First-principles data

Formula & Space group & Theory & avg. 1NN shell distance (Br site) [Å] \\
\hline
CsTaBr6 & C2/m & HSE06 hybrid DFT & 2.513 \\
monoclinic Sr2SnBr8 & C2/m & r2SCAN meta-GGA & 2.885 \\